Simulation summary

HSE06 predicts that NbOBr₂ in C2 has a calculated energy gap of 1.81 eV.